subsurface interstitial F under the Pd(111) surface, 1.7 F atoms/nm², most stable site 2.15 to 4.3 Å deep; rev-vdW-DF2 (remark: a host atom moved far off its site); vibrational wavenumber of F in the frozen host (lowest of its three modes): 155 cm⁻¹; F local vibrational mode (LVM) frequency, middle of three, host frozen: 163 cm⁻¹; F local vibrational mode (LVM) frequency, highest of three, host frozen: 375 cm⁻¹
aluminium nitride, germanium-nitrogen pair (Ge_Al–N_i), charge -1, spin 1/2, about Cs symmetry, nucleus: Al with 4 N at 1.89 to 1.91 Å, 2.72 Å from the atom with the most spin, mean of 2 alike; r²SCAN on HSE06 geometries (remark: this charge is never the stable one); ²⁷Al CQ: -1.68 MHz; net spin within the atom's Voronoi cell: 0.039 electrons
elemental ruthenium (P6_3/mmc, #194), randomly distributed substitutional Re on Ru sites, c = 25.0/100 per lattice site; DFT (PBEsol); minimum Re–Re nearest-neighbor distance: 2.61 Å; closest Re···Ru contact: 2.60 Å; minimum Ru–Ru nearest-neighbor distance: 2.61 Å
non-crystalline Ga-Zn oxide of metal composition Ga:Zn = 5:1, O atom (bonded to 2 Ga and 1 Zn; 2.56 Å from the defect) at an O vacancy holding one H (charge -1; as H on metal; the missing O was bonded to 3 Ga; nearest metals Ga at 1.9 Å, Ga at 2.0 Å, Ga at 2.5 Å, Ga at 2.9 Å and Zn at 3.0 Å); HSE06 on r²SCAN geometries (remark: such values missed their lab check; a learned potential made the glass; metals trap two of the electrons; includes a lasting rearrangement of the glass); ¹⁷O quadrupole coupling constant (C_Q): 4.06 MHz
vapor-phase ligand metathesis of MoHF5 with BH3 giving MoH2F4 and BH2F; ωB97X-D3(BJ); internuclear separation of the reacting Mo–F bond in the first reactant: 1.83 Å; Mayer bond index for the Mo-F bond that reacts in the first reactant: 0.94; Hirshfeld atomic charge on molybdenum in reactant 1: 1.06 e; B–H bond length (reacting bond, second reactant): 1.20 Å; Mayer bond order (MBO) of the reactive B–H bond in the second reactant: 0.98; q(B) (Hirshfeld, second reactant): 0.18 e
In-Ga-Zn oxide (amorphous, 10:1:1 metal atomic ratio), In atom (bonded to 6 O at 2.08 to 2.26 Å), defect-free quenched configuration #5; HSE06 on r²SCAN geometries (remark: such values missed their lab check, which had only other elements; a learned potential made the glass); QCC C_Q for In-115: -195 MHz
clean Al(111) surface, band of the Mo-F stretch of F bonded to Al and Mo (the 2nd highest in wavenumber of 3 such; one mode per cell) at the reacting site after the step MoF6 → MoF5* + F*, lateral cell size 1.1 nm²; r²SCAN+rVV10 (remark: the product may have lower forms); mean length of the bonds involved in the stretch: 2.109 Å; interatomic force constant along the bond axis, from the Cartesian Hessian: 6.9 eV/Å²
α-molybdenum(IV) telluride, vanadium incorporated on the molybdenum sublattice; r²SCAN+rVV10; Q_Bader(V), q = 0: 1.10 e; Q_Bader(V), q = -1: 1.09 e
the first intermediate in the aqueous cleavage of the Si-Si bond of Si(OH)3-SiH2F (a cluster model of silicon) by water, 3 further explicit waters, in pure water, associative path; at this point: adduct; B3LYP-D4/C-PCM; r(Si–Si_leaving): 2.336 Å
bare Si(111), with adatoms and rest atoms (2×2), recoil ejection of Si from the surface, kick along the outward normal to the Si atom, which has 4 Si-Si bonds to the surface and is outermost, 1.54 nm² cell at 0 K, one trajectory after a recoil of 6.834 eV; r²SCAN molecular dynamics; instantaneous Ek of Si in the surface-normal direction at 8.04 fs: 5.83 eV; instantaneous Ek of Si in the surface-normal direction at 17.19 fs: 4.09 eV; instantaneous Ek of Si in the surface-normal direction at 26.39 fs: 2.69 eV; instantaneous Ek of Si in the surface-normal direction at 40.66 fs: 1.49 eV; instantaneous Ek of Si in the surface-normal direction at 59.53 fs: 0.89 eV; instantaneous Ek of Si in the surface-normal direction at 82.85 fs: 0.55 eV
OH-covered a-HfO2 (6.7 per nm²), recoil ejection of Hf(OH) from the surface, whole Hf(OH) group kicked along the outward surface normal, 6 Hf–O bonds to the surface, group's Hf atom 2.22 Å below the topmost atom, 1.19 nm² cell, 0 K; r²SCAN molecular dynamics (remark: not checked against measurements; it probably comes clear as an ion, and the cost of making it neutral is counted; may be off, as the trajectory didn't conserve energy well; it passes close to another atom; a learned potential made the glass; the threshold for a recoil of one of its atoms alone could be quite different); recoil energy threshold for removal of Hf as Hf(OH)5: 14.7 eV
clean rutile SnO2(110), ordered monolayer of the phosphonic acid C11H26NO3P (R-PO(OH)2 → RPO3H* + H*, R = 11-aminoundecyl, H* on a surface anion), 4.66 molecules/nm², 2 per cell; rev-vdW-DF2 (remark: not checked against measurements; sensitive to the slab's thickness; not every molecule is bonded to the surface; a proton has passed between the heads, so the equation gives their average form); average reaction energy per adsorbate (uncoated surface and gas as reference, negative = favourable): -3.52 eV; areal reaction energy ΔE/A (uncoated surface and gas as reference, ΔE < 0 favorable): -16.4 eV/nm²
reactant complex (RC) of the protolysis Hf(CH3O)4(g) + CH3CH2OH(g) → Hf(CH3CH2O)(CH3O)3(g) + CH3OH(g), singlet state; ωB97X-D3(BJ); H-O internuclear distance for the bond formed in going from reactants to products: 2.04 Å; Mayer bond order of the H–O bond formed in the reaction: 0.04
In-Ga-Zn oxide (amorphous, 3:1:2 metal atomic ratio), In atom (bonded to 6 O; 3.63 Å from the defect) at an O vacancy holding two H (charge 0; as two H on metals; the missing O was bonded to 1 In and 2 Zn; nearest metals Zn at 2.0 Å, In at 2.0 Å, Zn at 2.3 Å, In at 3.2 Å and Ga at 3.5 Å); DFT (r2SCAN) (remark: not checked against measurements; a learned potential made the glass; with the core hole its sign may differ); initial-state In 1s binding energy relative to the average for indium in the defect-free film: -0.21 eV; initial-state In 1s core-level binding energy shift relative to the same atom in the defect-free structure: 0.03 eV
uncovered In0.5Ga0.5As (110) crystal face, etch step *AsH2 + *AsH → *As + AsH3(g) (AsH3 forming from AsH2 and a neighbouring AsH; once the site has reacted with 3 HCl), periodic slab with a lateral area of 1.46 nm²; HSE06-D3(BJ)//r²SCAN+rVV10 (remark: not checked against measurements; other bonds change too; the alloy is an ordered stand-in; the initial surface may have a lower form; the product's form varies between like surfaces); energy of reaction to form the isolated products: 0.83 eV
non-crystalline In-Zn oxide of metal composition In:Zn = 1:2, Zn atom (bonded to 4 O; 2.62 Å from the defect) at interstitial H (charge -1; as H on metal; nearest metals Zn at 1.6 Å, In at 1.9 Å, Zn at 2.1 Å, Zn at 2.6 Å and Zn at 3.2 Å); DFT (r2SCAN) (remark: such values missed their lab check; a learned potential made the glass; usually not the lowest form at this charge); ⁶⁷Zn quadrupole coupling constant (C_Q): 17.0 MHz; asymmetry parameter η of the electric field gradient tensor: 0.37
zinc monoxide, copper-lithium pair (CuZn–LiZn), charge -1, spin 1/2, about Cs symmetry, nucleus: O with 3 Zn at 1.95 to 1.96 Å and 1 Cu at 2.00 Å, 2.0 Å from the atom with the most spin; hybrid DFT (HSE06); ¹⁷O Fermi contact term: -1.24 MHz; anisotropic ¹⁷O hyperfine coupling constant b (A∥ = a + 2b): -3.49 MHz; net spin within the atom's Voronoi cell: 0.017 electrons; Np↑ − Np↓ in the atom's PAW sphere: 0.015 electrons
gas-phase dissociation La(OH)(OiPr)2⁻ → La(OiPr)2 + OH⁻; ωB97M-V//ωB97X-D3(BJ) (remark: not checked against measurements); dissociation energy at 0 K: 3.82 eV
overall reaction Ni(CH2CHCH2)2(g) + 12 H2O(g) → Ni(s) + 6 CO2(g) + 17 H2(g); ωB97M(2) with measured sublimation enthalpies (remark: the same calculation in ωB97M-V missed its lab check); reaction enthalpy at 298 K: 4.65 eV
combined attack of HF and H3O⁺ on a Ga(OH)F(H2O)-OGa(OH)2(H2O) cluster representing Ga2O3 with Ga–O bond rupture in aqueous medium, reactants plus 3 explicit H2O, preformed etchant complex conc. 1 M, incoming group attaches to the metal first; B3LYP-D4/C-PCM (remark: this method missed its lab check; the metal has fewer neighbors than in many solids, so may react far more easily than its film; the metal may hold too few waters; ωB97M-V's barriers on metals are below measured ones; forms with a further bridge, which can be much lower, were left out); free energy rise between the two structures that determine the ωB97M-V barrier (25 °C): 26.8 kJ mol⁻¹
Pca2_1 Hf0.5Zr0.5O2 (001) slab in vacuum (6 cation layers), polar axis c, Hf and Zr in alternate planes, with 1 × (O added as a peroxide) on each face per 26 Å² cell, faces named by its polarization as cut; HSE06 on r²SCAN+rVV10 geometries (remark: not checked against measurements; the film left that phase as it relaxed, and what it became depends on the search; rough, as the bare film leaves this phase); energy of the peroxide-bearing film minus that of the bare film and the O2 consumed, per added O: 0.302 eV
Cl in fcc Cu: grain-boundary diffusion, Σ9 (221)[1-10] symmetric tilt; RPBE (remark: the same calculation in r2SCAN missed its lab check); migration energy of the substitutional chlorine–copper vacancy complex along [1-10]: 0.57 eV; migration energy of the substitutional chlorine–copper vacancy complex along [11-4]: 0.64 eV; Cl interstitial(cy) migration barrier along [11-4]: 0.54 eV
the gas-phase ligand exchange AlHCl2 + BH3 → AlH2Cl + BH2Cl; CCSD(T)//ωB97X-D3(BJ) (remark: not checked against measurements); heat of reaction ΔH at 298 K: 60.4 kJ mol⁻¹
reaction Al(EtCp)I2* → Al(EtCp)I* + I* on Al/Co-terminated CoAl(110); harmonic transition-state theory on optB88-vdW//rev-vdW-DF2 (remark: the same calculation in rev-vdW-DF2 missed its lab check on barriers; an adsorbate's ring lies on the surface, and has nearly left its metal; the barrier may be far too high, as the path may not begin at the reactant's lowest pose); lg(k_rev/s⁻¹) at 300 °C, site-normalised, unit coverages: 5.7
trivalent silicon defect bonded to three carbon atoms near the interface of SiO2 on the polar faces of 4H-SiC, 0.8 Å into the 4H-SiC from interface 1, the Si face, (0001), of 4H-SiC against SiO2, total charge 0, reaction: Si-H + H′2 → Si-H′ + HH′; r²SCAN + transition-state theory with a kT/h prefactor (remark: one path at one site in one model; an end point may not be fully relaxed; the reactants have a lower arrangement; the same calculation in HSE06 missed its lab check); decadic logarithm of the forward rate constant in 1/s, corrected for zero-point energy, at 125 °C: -20.1; decadic logarithm of the forward rate constant in 1/s, corrected for zero-point energy, at 400 °C: -6.4
outward hopping of O atoms at the IrAl(110) surface with Al/Ir termination, 5.9 O/nm² adlayer (3 per cell), initial state: weakest-bound atom at its most stable site up to 2.15 Å deep, final state: at its most stable surface site, others adsorbed throughout; rev-vdW-DF2 (remark: not checked against measurements; metastable, as a structure with another adatom moved lies lower; the saddle leads to a state with another adatom moved); overall barrier height excluding zero-point energy: 0.12 eV
monoclinic zirconium(IV) oxide, lanthanum-titanium pair (LaZr–TiZr), charge 0, spin 1/2, about C1 symmetry, nucleus: O with 3 Zr at 2.06 to 2.14 Å, 2.68 Å from the atom with the most spin; DD-PBE0 on HSE06 geometries (remark: a lower, rearranged state exists; the sign means little, as η is near 1); ¹⁷O quadrupole coupling constant: -0.52 MHz
gallium(III) antimonide, silicon-tellurium pair (SiSb–TeSb), charge 0, Cs symmetry, local vibrational mode: the highest of 3; HSE06 at r²SCAN's lattice; ω_harm (64-site cell, 1 k-point): 365 cm⁻¹
cubic Y2O3 (Ia-3), Ca on Y's site next to N on O's site, charge -1, spin 1/2, on the Y site with 6 O at a mean 2.28 Å, about C1 symmetry, nucleus: N with 3 Y at 2.27 to 2.34 Å and 1 Ca at 2.51 Å, part of the defect and with the most spin; hybrid DFT (HSE06); nitrogen-14 hyperfine interaction tensor eigenvalue closest to zero: -23.6 MHz; nitrogen-14 hyperfine interaction tensor eigenvalue with the middle absolute value: -24.5 MHz; principal ¹⁴N hyperfine coupling constant of largest magnitude: 84.5 MHz; core-polarization contribution to the ¹⁴N isotropic hyperfine coupling constant: -37.0 MHz
non-crystalline Ga-Zn oxide of metal composition Ga:Zn = 2:1, O atom (bonded to 3 Ga; 3.54 Å from the defect) at interstitial H (charge -1; as a hydroxyl; nearest metals Zn at 2.3 Å, Ga at 2.4 Å, Ga at 2.5 Å, Zn at 2.6 Å and Ga at 3.3 Å); LAK on r²SCAN geometries (remark: such values missed their lab check; a learned potential made the glass; it may ionize in a larger cell; metals trap two of the electrons); ¹⁷O quadrupole coupling constant (C_Q): 5.24 MHz
reaction AlH3(N(CH3)3)* → AlH3* + N(CH3)3* on Al/Ni-terminated NiAl(110) precovered with 3.0 Me-amd per nm², 1.64 nm² cell, Me-amd: N,N'-dimethylacetamidinate; harmonic transition-state theory on RPBE//rev-vdW-DF2 (remark: getting through the layer probably has a higher barrier; may be too fast, as any rise to the separated fragments isn't counted); log10 of the reactive sticking coefficient at 300 °C, neglecting site blocking by the layer: -30.5
lone C atom on a single substrate-free layer of pristine 2D h-BN, in its as-landed position; RPBE-D3(0) on r²SCAN+rVV10 geometries; total m_spin: 2 μ_B